Computed values

PBEsol predicts that rock-salt zirconium nitride [Fm-3m] has a density of states within about 0.4 eV of the Fermi level of 0.321 states/eV per atom. rev-vdW-DF2 gives BaSc4Al5 [P4/mmm] (remark: doubtful: it includes the strain energy of another functional's geometry) a formation energy of -0.38 eV/atom.